crystal & space group & case & functional & remark & result \\
\hline
amorphous InGaZnO4 & - & O atom (bonded to 1 In and 3 Zn; 3.57 Å from the defect) at interstitial H (charge -1; as a hydroxyl; nearest metals Zn at 2.4 Å, Zn at 2.5 Å, Zn at 2.6 Å, In at 2.6 Å and Ga at 2.8 Å) & HSE06 on r2SCAN geometries & such values missed their lab check; a learned potential made the glass; it may ionize in a larger cell; metals trap two of the electrons, and in HSE06 such forms are almost never as stable as charge +1 & ¹⁷O NMR quadrupolar coupling parameter C_Q 3.11 MHz \\
Ta(NMe2)5 adsorbed on bare rutile TiO2(110) & - & coverage 0.87 per nm², intact & RPBE-D3//r2SCAN+rVV10 & not checked against measurements; the gap nearly closes, so it's sensitive to the cell and method; depends on the slab's thickness & adsorbate binding energy Eb (more negative = stronger binding) -1.21 eV \\
wurtzite beryllium monoxide & #186 & Hf dopant on a Be site (Hf_{Be}) & r2SCAN with HSE06 band edges & a further charge may be stable & highest thermodynamically stable charge state 2 e; minimum stable charge state -4 e \\
slab model of the orthorhombic Pca21 ZrO2 (101) surface (free-standing, 10 cation layers) & - & polar axis c, bare, faces named by its polarization as cut & PBEsol on r2SCAN+rVV10 geometries & not checked against measurements & E_rel of the parent crystal (reference: bulk monoclinic P21/c) 52.3 meV per cation \\
gas-phase dissociative electron attachment e⁻ + GaMe(OAc) → GaMe + OAc⁻ & - & - & CCSD(T)//ωB97X-D3(BJ) & not checked against measurements & thermochemical reaction threshold ΔE(0 K) -0.10 eV \\
bare Cu(111) & - & reaction Hf(OiPr)4 → Hf(OiPr)3* + OiPr* (Hf(OiPr)4 = tetraisopropoxohafnium) at a full inhibitor layer of acetylacetone (enol) (bound by Hacac → C5H7O2* + ½ H2; 2.7 per nm²), 1.48 nm² cell, gas at 10 Pa & transition-state theory on r2SCAN+rVV10 & not checked against measurements; an unconfirmed saddle; the inhibitors move aside, over an unknown barrier; with estimated vibrations & kB T² d ln k/dT for the reaction from the adsorbed state at 250 °C 0.59 eV; lg(A/s⁻¹) for the forward reaction of the adsorbed reactant, T = 250 °C 13.1; decadic logarithm of the rate coefficient in s⁻¹ for reaction out of the adsorbed state at 250 °C 7.5; log10 of the forward rate per site in s⁻¹ at 250 °C, ignoring the reverse reaction 0.3 \\
amorphous In-Ga-Zn oxide (In:Ga:Zn = 1:3:2) & - & O atom (bonded to 1 In, 1 Ga and 1 Zn; 3.66 Å from the defect) at an O vacancy holding one H (charge -1; as H on metal; the missing O was bonded to 1 In and 2 Ga; nearest metals Ga at 1.8 Å, Ga at 2.0 Å, Ga at 2.8 Å, In at 3.0 Å and Zn at 3.3 Å) & r2SCAN & such values missed their lab check; a learned potential made the glass; metals trap two of the electrons, and in HSE06 such forms are almost never as stable as charge +1; includes a lasting rearrangement of the glass & ¹⁷O NMR quadrupolar coupling parameter C_Q 5.00 MHz; quadrupolar asymmetry 0.39 \\
gas-phase reaction AsMe2(NCO) → AsMe2 + NCO & - & - & CCSD(T)//PBE0-D3(BJ) & not checked against measurements & reaction enthalpy for bond cleavage at 298 K 337.4 kJ/mol \\
Ag4/Mo(110) & - & unreacted with the surface & RPBE & the same calculation in r2SCAN+rVV10 missed its lab check & energy of the heaped or upright form less the flat-lying form 0.79 eV \\
the gas-phase ion-pair formation e⁻ + WF3Cl → WF3⁺ + Cl⁻ + e⁻ & - & - & B2GP-PLYP-D3(BJ)//ωB97X-D3(BJ) & not checked against measurements; a ground state's spin is unsure & thermochemical reaction threshold ΔE(0 K) 8.81 eV \\
InMe3 adsorbed on Si(111), with one CH3 on each top Si atom & - & coverage 0.87 per nm², intact & ωB97M-V//r2SCAN+rVV10 & not checked against measurements & adsorbate binding energy Eb (more negative = stronger binding) -0.52 eV \\
a-InGaO (In:Ga = 1:1) & - & In atom (bonded to 6 O at 2.13 to 2.58 Å), defect-free, quenched sample 2 & LAK on r2SCAN geometries & such values missed their lab check, which had only other elements; a learned potential made the glass & indium-115 quadrupolar coupling C_Q -170 MHz \\
gas-phase EI fragmentation CBrI + e⁻ → [CBr]⁺ + I + 2e⁻ & - & - & r2SCAN-D4//ωB97X-D3(BJ) & - & thermochemical reaction threshold ΔE(0 K) 11.03 eV \\
B1 magnesium monoxide & - & Gd dopant on a Mg site (Gd_{Mg}), charge +1, no free-carrier scattering & PBEsol (partly with r2SCAN force constants) + T-matrix and Boltzmann transport & the same calculation in r2SCAN missed its lab check on dopants that give free carriers; the defect's scattering is probably a little low & defect concentration nd that lowers κL by 10% at room temperature 1.6e+19 per cm³; defect concentration nd that lowers κL by 50% at room temperature 2.3e+20 per cm³ \\
Hf(OtBu)4 adsorbed on hydroxylated monoclinic HfO2(-111), with 2.3 terminal OH and 2.3 bridging OH per nm² & - & coverage 0.57 per nm², intact & r2SCAN+rVV10 & - & d_min(Hf_ads-O_surf) 2.21 Å; d_min(O_ads-Hf_surf) 2.17 Å; largest adsorption-induced change in Hf-O bond length 0.243 Å; largest adsorption-induced change in C-O bond length 0.066 Å; largest C-C bond length change upon adsorption 0.011 Å \\
N dangling bond (backed by two Si) near the interface of nitrided SiO2 on Si0.75Ge0.25(110) strained to Si & - & 0.3 Å into the amorphous SiO2 from interface 2, total charge 0, reaction: N• + H2 → N-H + H & r2SCAN & one path at one site in one model; the released atom ends up bonded, not free; the reactants have a lower arrangement; only H's modes are counted; not checked against measurements & ZPE correction to the forward barrier (H) -0.097 eV; ZPE correction to the forward barrier (D) -0.068 eV; ΔZPE of the reverse barrier with hydrogen -0.237 eV; ZPVE correction to the reverse reaction barrier with D -0.168 eV; reaction ZPE change, products minus reactants, with ¹H 0.141 eV; zero-point vibrational energy (ZPVE) correction to the energy of reaction, deuterium case 0.100 eV \\
[Cd(OH)(H2O)5]⁺(aq) → [Cd(OH)(H2O)4]⁺(aq) step (octahedral → TBP, both in the singlet state) & - & balanced by liquid water & r2SCAN-D4/SMD//B3LYP-D4 with no outer waters & not checked against measurements & standard ΔG at 25 °C 3.5 kJ/mol \\
gaseous HfMeF3 & - & name: trifluoro(methyl)hafnium & binary-encounter-Bethe (BEB) theory on Hartree-Fock orbitals with an ωB97M-V threshold & not checked against measurements; Hartree-Fock's electronic state may differ from DFT's & total electron-impact ionization cross section at 12 eV 0.104 Å²; total electron-impact ionization cross section at 15 eV 0.429 Å²; total electron-impact ionization cross section at 20 eV 1.73 Å²; total electron-impact ionization cross section at 30 eV 4.58 Å²; total electron-impact ionization cross section at 50 eV 7.37 Å²; total electron-impact ionization cross section at 70 eV 8.46 Å² \\
amorphous Si2N2O & - & reaction Si-O + H2O → Si-OH + H-O of one molecule with one Si-O bond, lowest found in a search over such bonds & PBE0-D3(BJ) on r2SCAN+rVV10 geometries & the same calculation in r2SCAN+rVV10 missed its lab check on reaction energies; a learned potential made the glass & ΔEr with respect to the isolated gas molecule and the empty glass host (exothermic if < 0) -0.92 eV \\
amorphous Si3N4 with 4.3×10¹⁴ cm⁻² NH2 and 4.3×10¹⁴ cm⁻² NH & - & reaction [C5H7O2]* + Mo(CO)6 → [C5H7O2]Mo(CO)5* + CO at a full inhibitor layer of acetylacetone (enol) (bound by Hacac + NH2* → C5H7O2* + NH3; 3.4 per nm²), less one molecule per cell,, 1.16 nm² cell & rev-vdW-DF2//r2SCAN+rVV10 & not checked against measurements; an unconfirmed saddle; its edge-sharing tetrahedra may be unusually reactive; one patch of a glass that a learned potential made; the slab has a lower form & ETS − E(separated reactants) 0.69 eV; ΔE‡ (from the adsorbed state) 1.24 eV \\
SiFCH3/NiSi(010) (Ni/Si-terminated, axis convention b < a < c) & - & - & RPBE//rev-vdW-DF2 & the same calculation in rev-vdW-DF2 missed its lab check & formation energy referenced to gas-phase CH4, SiH4, HF and H2 -1.23 eV \\
gaseous Ru(OSiH2OSiH2CH2CH3)Cp(CO)2 & - & - & ωB97X-D3(BJ) & - & dipole moment μ 5.38 D \\
clean Ir(111) surface & - & N atom (bonded to 2 H and N, and to Ir of the surface; one of 2 alike) of intact adsorbed N2H4, coverage 0.98 per nm² & r2SCAN ΔSCF on r2SCAN+rVV10 geometries & not checked against measurements & chemical shift of the nitrogen 1s binding energy relative to N with 2 H and one N as neighbours in N2H4 vapour after adding the work function of the surface without adsorbate 0.90 eV; initial-state (IS) contribution to the N 1s core-electron binding energy (CEBE) shift from N coordinated by 2 H and one N in gaseous N2H4, corrected by adding the adsorbate-free substrate's work function 4.74 eV; core-hole screening contribution to the N 1s XPS shift from N coordinated to 2 H and N in N2H4 vapor with the pre-adsorption surface work function added -3.84 eV \\
gas-phase reaction Hf(CH3O)3Cp + Si(OH)(CH3)(OSiH3)2 → Hf(OSi(CH3)(OSiH3)2)(CH3O)3 + CpH & - & second reactant: a molecular model of a silanol beside a methyl; surface modeled: a low-k organosilicate & ωB97X-D3(BJ) & - & length of the new hafnium–oxygen bond in the first reaction product 1.98 Å; Mayer bond index for the Hf-O bond formed in the first product 0.92; q_Hirshfeld(Hf) in product 1 0.85 e; interatomic distance R(H-C) of the newly created bond in the second product 1.11 Å; Mayer's bond order for the new hydrogen-carbon bond in the second-listed product 0.92 \\